Simulation summary

| Formula | Case | Method | Remark | Result |
|---|---|---|---|---|
| decomposition of surface-bound MoOI₄ to surface-bound MoOI₃ and iodine adatom on Mo(321) | - | harmonic transition-state theory on r2SCAN+rVV10//rev-vdW-DF2 | the same calculation in rev-vdW-DF2 missed its lab check on barriers | log10(kf/s⁻¹) at 200 °C 7.3; log10(kf/s⁻¹) at 300 °C 8.2; log10(kf/s⁻¹) at 400 °C 8.8; common logarithm of the reaction probability per molecule striking the surface from the gas at 300 °C 0.0 |
| CH₃CH₂C(O)CHCCHC + O → CH₃CHC(O)CHCCHC + OH reaction with all species adsorbed on Ru(0001) | - | harmonic transition-state theory on RPBE//rev-vdW-DF2 | the barrier may be too low, as DFT didn't follow the whole path | log10 of the forward rate coefficient in s⁻¹ per surface site at 200 °C, for unit coverages of the reactants 1.6; log10 of the forward rate coefficient in s⁻¹ per surface site at 300 °C, for unit coverages of the reactants 3.6; log10 of the forward rate coefficient in s⁻¹ per surface site at 400 °C, for unit coverages of the reactants 5.0; log10 of the reverse rate coefficient in s⁻¹ per surface site at 300 °C, for unit coverages of the reacting species 9.6 |
| hexagonal MoSi₂(101̄1) surface reaction MoF₅(ad) + H(ad) → MoF₄(ad) + HF(ad) (Si termination) | - | harmonic transition-state theory on RPBE//rev-vdW-DF2 | the surface itself rearranges | log10 of the forward rate coefficient in s⁻¹ per surface site at 200 °C, for unit coverages of the reactants -2.4; log10 of the forward rate coefficient in s⁻¹ per surface site at 300 °C, for unit coverages of the reactants 0.4; log10 of the forward rate coefficient in s⁻¹ per surface site at 400 °C, for unit coverages of the reactants 2.5; log10 of the reverse rate coefficient in s⁻¹ per surface site at 300 °C, for unit coverages of the reacting species 4.7 |
| cleavage of chlorine from surface-bound SiHCl₂, with SiHCl and Cl both staying adsorbed, on CoSi₂(111) terminated by silicon | - | harmonic transition-state theory on r2SCAN+rVV10//rev-vdW-DF2 | the same calculation in rev-vdW-DF2 missed its lab check on barriers | log10(kf/s⁻¹) at 200 °C 10.8; log10(kf/s⁻¹) at 300 °C 11.2; log10(kf/s⁻¹) at 400 °C 11.4; log10 of the reverse rate coefficient in s⁻¹ per surface site at 300 °C, for unit coverages of the reacting species 9.2 |
| surface reaction cyclo[CH₂CH₂CH₂CH₂CH₂CH₂CH₂CH₂](ads) → cyclo[CH₂CH₂CH₂CH₂CH₂CH₂CH₂CH](ads) + H(ads) on Cu(111) | - | harmonic transition-state theory on rev-vdW-DF2 | this method missed its lab check on barriers | log10(kf/s⁻¹) at 200 °C -1.6; log10(kf/s⁻¹) at 300 °C 0.9; log10(kf/s⁻¹) at 400 °C 2.7; log10 of the reverse rate coefficient in s⁻¹ per surface site at 300 °C, for unit coverages of the reacting species 9.6; common logarithm of the reaction probability per molecule striking the surface from the gas at 300 °C -10.2 |
| elementary step CoH(PF₃)₄* → Co(PF₃)₄* + H* on CoAl(110) (Al/Co termination, PF₃ precoverage 1.9 nm⁻²) | A = 1.6 nm² | harmonic transition-state theory on optB88-vdW//rev-vdW-DF2 | the same calculation in rev-vdW-DF2 missed its lab check on clean surfaces' barriers; the program warned about an electronic state; may be too fast, as any rise to the separated fragments isn't counted | log10(kf/s⁻¹) at 200 °C 10.0; log10(kf/s⁻¹) at 300 °C 10.6; log10(kf/s⁻¹) at 400 °C 11.0; log10(sr) at 300 °C, with sr the reactive sticking coefficient without blocking by the layer -0.1 |
| decomposition of surface-bound C₂H₅ to surface-bound CH₃CH and hydrogen adatom on Ni(111) | - | harmonic transition-state theory on optB88-vdW//rev-vdW-DF2 | the same calculation in rev-vdW-DF2 missed its lab check on barriers | log10(kf/s⁻¹) at 200 °C 9.2; log10(kf/s⁻¹) at 300 °C 9.9; log10(kf/s⁻¹) at 400 °C 10.4; log10 of the reverse rate coefficient in s⁻¹ per surface site at 300 °C, for unit coverages of the reacting species 7.2 |
| the reaction HCHO* → CH2* + O* on N/Ti-terminated TiN(100) | - | harmonic transition-state theory on RPBE//rev-vdW-DF2 | the barrier may be too low, as DFT didn't follow the whole path | log10(kf/s⁻¹) at 200 °C 4.3; log10(kf/s⁻¹) at 300 °C 5.9; log10(kf/s⁻¹) at 400 °C 7.0; log10 of the reverse rate coefficient in s⁻¹ per surface site at 300 °C, for unit coverages of the reacting species 6.7; common logarithm of the reaction probability per molecule striking the surface from the gas at 300 °C -5.7 |
| reaction Ir(C2H4)2(Cp)* + O* → Ir(cyclo[CCHCHCHCH])(C2H4)2* + OH* on Ir(211) | - | harmonic transition-state theory on RPBE//rev-vdW-DF2 | - | log10 of the forward rate coefficient in s⁻¹ per surface site at 200 °C, for unit coverages of the reactants 7.5; log10 of the forward rate coefficient in s⁻¹ per surface site at 300 °C, for unit coverages of the reactants 8.6; log10 of the forward rate coefficient in s⁻¹ per surface site at 400 °C, for unit coverages of the reactants 9.4; log10 of the reverse rate coefficient in s⁻¹ per surface site at 300 °C, for unit coverages of the reacting species -9.5 |
| elementary step CO₂* → CO* + O* at the Al/Rh-terminated (110) surface of RhAl | - | harmonic transition-state theory on RPBE//rev-vdW-DF2 | the reactant is unbound in this method, so this means little | log10(kf/s⁻¹) at 200 °C 9.7; log10(kf/s⁻¹) at 300 °C 10.4; log10(kf/s⁻¹) at 400 °C 10.8 |
| decomposition of surface-bound HCO to surface-bound CO and hydrogen adatom on Rh(211) | - | harmonic transition-state theory on r2SCAN+rVV10//rev-vdW-DF2 | the same calculation in rev-vdW-DF2 missed its lab check on barriers; the slab's lower magnetic state isn't used | log10(kf/s⁻¹) at 200 °C 13.0; log10(kf/s⁻¹) at 300 °C 13.1; log10(kf/s⁻¹) at 400 °C 13.1; log10 of the reverse rate coefficient in s⁻¹ per surface site at 300 °C, for unit coverages of the reacting species 3.1 |
| the reaction Ti(CH3CH(CH3)O)4* → Ti(CH3CH(CH3)O)3(CH3C(CH3)O)* + H* on Si-terminated C54-TiSi2(111) | - | harmonic transition-state theory on rev-vdW-DF2 | this method missed its lab check on barriers; DFT didn't follow the whole path | log10(kf/s⁻¹) at 200 °C 3.1; log10(kf/s⁻¹) at 300 °C 4.7; log10(kf/s⁻¹) at 400 °C 5.9; log10 of the reverse rate coefficient in s⁻¹ per surface site at 300 °C, for unit coverages of the reacting species 9.4; common logarithm of the reaction probability per molecule striking the surface from the gas at 300 °C -1.1 |